When orthorhombic V$_{2}$F$_{7}$ [#33] is calculated with a study of an altermagnet's splitting in HSE06 (with r2SCAN+U+rVV10's k-mesh correction) (remark: from a coarse k-mesh), the mean altermagnetic spin-splitting energy calculated with the HSE06 hybrid functional is 0.016 eV.

We ran a study of an altermagnet's splitting in HSE06 (with r2SCAN+U+rVV10's k-mesh correction) on hausmannite (Mn$_{3}$O$_{4}$) (remark: from a coarse k-mesh) and found that its mean altermagnetic spin-splitting energy calculated with the HSE06 hybrid functional is 0.037 eV.

We ran a study of an altermagnet's splitting in HSE06 (with r2SCAN+U+rVV10's k-mesh correction) on MnFeF4 [I41md] and found that its mean altermagnetic spin-splitting energy calculated with the HSE06 hybrid functional is 0.020 eV.

We ran a test of r2SCAN+U's magnetic order (no splitting calculated) on tetragonal CrCaF$_{4}$ [#140] and found that its mean altermagnetic spin-splitting energy calculated with the HSE06 hybrid functional is 0.000 eV.